Relaxed structures from a DFT study of a single Al adatom on Al(111) with Cu in a quarter of its top layer

They can include metastable forms and reference structures, such as a clean host or a free molecule. Learned potentials proposed many of the starting structures, and made any amorphous part.

A clean slab (Al60Cu4), relaxed in r2SCAN+rVV10 with the first 32 atoms held:
64
Lattice="11.284 0 0 5.642 9.7722 0 0 0 22.4" pbc="T T F"
Al 1.411 0.814 2
Al 4.232 0.814 2
Al 7.053 0.814 2
Al 9.874 0.814 2
Al 2.821 3.257 2
Al 5.642 3.257 2
Al 8.463 3.257 2
Al 11.284 3.257 2
Al 4.232 5.701 2
Al 7.053 5.701 2
Al 9.874 5.701 2
Al 12.695 5.701 2
Al 5.642 8.144 2
Al 8.463 8.144 2
Al 11.284 8.144 2
Al 14.105 8.144 2
Al 2.821 1.629 4.303
Al 5.642 1.629 4.303
Al 8.463 1.629 4.303
Al 11.284 1.629 4.303
Al 4.232 4.072 4.303
Al 7.053 4.072 4.303
Al 9.874 4.072 4.303
Al 12.695 4.072 4.303
Al 5.642 6.515 4.303
Al 8.463 6.515 4.303
Al 11.284 6.515 4.303
Al 14.105 6.515 4.303
Al 7.053 8.958 4.303
Al 9.874 8.958 4.303
Al 12.695 8.958 4.303
Al 15.515 8.958 4.303
Al 4.231 2.443 6.545
Al 9.873 2.443 6.545
Al 7.053 7.329 6.545
Al 12.695 7.329 6.545
Al 0.004 0.003 6.583
Al 2.817 0.003 6.583
Al 5.646 0.003 6.583
Al 8.459 0.003 6.583
Al 1.411 2.438 6.583
Al 7.053 2.438 6.583
Al 2.825 4.889 6.583
Al 5.638 4.889 6.583
Al 8.467 4.889 6.583
Al 11.28 4.889 6.583
Al 4.232 7.324 6.583
Al 9.874 7.324 6.583
Cu 1.411 0.814 8.6
Cu 7.053 0.814 8.6
Cu 4.232 5.701 8.6
Cu 9.874 5.701 8.6
Al 4.231 0.824 8.858
Al 9.874 0.824 8.858
Al 2.829 3.253 8.858
Al 5.634 3.253 8.858
Al 8.471 3.253 8.858
Al 11.276 3.253 8.858
Al 7.053 5.71 8.858
Al 12.695 5.71 8.858
Al 5.65 8.139 8.858
Al 8.455 8.139 8.858
Al 11.292 8.139 8.858
Al 14.097 8.139 8.858

A clean slab (Al60Cu4), relaxed in PBEsol with the first 32 atoms held:
64
Lattice="11.3542 0 0 5.6771 9.833 0 0 0 22.5393" pbc="T T F"
Al 1.419 0.819 2.012
Al 4.258 0.819 2.012
Al 7.096 0.819 2.012
Al 9.935 0.819 2.012
Al 2.839 3.278 2.012
Al 5.677 3.278 2.012
Al 8.516 3.278 2.012
Al 11.354 3.278 2.012
Al 4.258 5.736 2.012
Al 7.096 5.736 2.012
Al 9.935 5.736 2.012
Al 12.774 5.736 2.012
Al 5.677 8.194 2.012
Al 8.516 8.194 2.012
Al 11.354 8.194 2.012
Al 14.193 8.194 2.012
Al 2.838 1.639 4.33
Al 5.677 1.639 4.33
Al 8.516 1.639 4.33
Al 11.354 1.639 4.33
Al 4.258 4.097 4.33
Al 7.096 4.097 4.33
Al 9.935 4.097 4.33
Al 12.774 4.097 4.33
Al 5.677 6.555 4.33
Al 8.516 6.555 4.33
Al 11.354 6.555 4.33
Al 14.193 6.555 4.33
Al 7.096 9.014 4.33
Al 9.935 9.014 4.33
Al 12.774 9.014 4.33
Al 15.612 9.014 4.33
Al 0.004 0.002 6.613
Al 2.835 0.002 6.613
Al 5.681 0.002 6.613
Al 8.512 0.002 6.613
Al 1.419 2.454 6.613
Al 4.258 2.458 6.572
Al 7.096 2.454 6.613
Al 9.935 2.458 6.572
Al 2.842 4.919 6.613
Al 5.673 4.919 6.613
Al 8.52 4.919 6.613
Al 11.35 4.919 6.613
Al 4.258 7.37 6.613
Al 7.096 7.375 6.572
Al 9.935 7.37 6.613
Al 12.774 7.375 6.572
Cu 1.419 0.819 8.609
Cu 7.096 0.819 8.609
Cu 4.258 5.736 8.609
Cu 9.935 5.736 8.609
Al 4.258 0.83 8.891
Al 9.935 0.83 8.891
Al 2.848 3.272 8.891
Al 5.668 3.272 8.891
Al 8.525 3.272 8.891
Al 11.345 3.272 8.891
Al 7.096 5.747 8.891
Al 12.774 5.747 8.891
Al 5.686 8.189 8.891
Al 8.507 8.189 8.891
Al 11.363 8.189 8.891
Al 14.184 8.189 8.891

A clean slab (Al60Cu4), relaxed in RPBE with the first 32 atoms held:
64
Lattice="11.4993 0 0 5.7497 9.9587 0 0 0 22.8274" pbc="T T F"
Al 1.437 0.83 2.038
Al 4.312 0.83 2.038
Al 7.187 0.83 2.038
Al 10.062 0.83 2.038
Al 2.875 3.32 2.038
Al 5.75 3.32 2.038
Al 8.625 3.32 2.038
Al 11.499 3.32 2.038
Al 4.312 5.809 2.038
Al 7.187 5.809 2.038
Al 10.062 5.809 2.038
Al 12.937 5.809 2.038
Al 5.75 8.299 2.038
Al 8.624 8.299 2.038
Al 11.499 8.299 2.038
Al 14.374 8.299 2.038
Al 2.875 1.66 4.385
Al 5.75 1.66 4.385
Al 8.625 1.66 4.385
Al 11.499 1.66 4.385
Al 4.312 4.149 4.385
Al 7.187 4.149 4.385
Al 10.062 4.149 4.385
Al 12.937 4.149 4.385
Al 5.75 6.639 4.385
Al 8.624 6.639 4.385
Al 11.499 6.639 4.385
Al 14.374 6.639 4.385
Al 7.187 9.129 4.385
Al 10.062 9.129 4.385
Al 12.937 9.129 4.385
Al 15.812 9.129 4.385
Al 0.003 0.002 6.69
Al 2.872 0.002 6.69
Al 5.753 0.002 6.69
Al 8.621 0.002 6.69
Al 1.437 2.486 6.69
Al 4.312 2.49 6.652
Al 7.187 2.486 6.69
Al 10.062 2.49 6.652
Al 2.878 4.981 6.69
Al 5.746 4.981 6.69
Al 8.628 4.981 6.69
Al 11.496 4.981 6.69
Al 4.312 7.465 6.69
Al 7.187 7.469 6.652
Al 10.062 7.465 6.69
Al 12.937 7.469 6.652
Cu 1.437 0.83 8.756
Cu 7.187 0.83 8.756
Cu 4.312 5.809 8.756
Cu 10.062 5.809 8.756
Al 4.312 0.841 9
Al 10.062 0.841 9
Al 2.885 3.314 9
Al 5.74 3.314 9
Al 8.634 3.314 9
Al 11.49 3.314 9
Al 7.187 5.821 9
Al 12.937 5.821 9
Al 5.759 8.293 9
Al 8.615 8.293 9
Al 11.509 8.293 9
Al 14.364 8.293 9
